Computed values

At the r2SCAN+rVV10 level, LiTlS (space group P4/nmm) shows an average in-plane mh* of 0.67 m0. At the r2SCAN+rVV10 level, NbS2Br2 (space group C2/m) shows an average in-plane mh* of 4.16 m0. At the r2SCAN+rVV10 level, InGaS3 (space group Cmc2_1) shows an average in-plane mh* of 1.56 m0. According to r2SCAN+rVV10, Tl2BaSe2 (space group P-3m1) has an average in-plane mh* of 0.46 m0. At the derived from a calculation of effective masses (r2SCAN on HSE06+D3's structure, without spin-orbit coupling) level, LaIn2I5 (space group Amm2) shows an average in-plane mh* of 0.32 m0.